At the PBE level, Ba$_{2}$LaSbO$_{6}$ in R-3 shows a lowest zone-center optical phonon frequency (negative if imaginary) of 35.10 cm^-1.